Simulation summary

Compound, Space group, Functional, Size of the Al NMR quadrupolar coupling C_Q [MHz], Maximum aluminum nuclear quadrupole resonance (NQR) frequency [MHz], V_zz(C) [×10²¹ V/m²], η_Q(C)
V2AlC MAX phase, P63/mmc, r²SCAN, 12.2, 3.65, 0.14, 0.00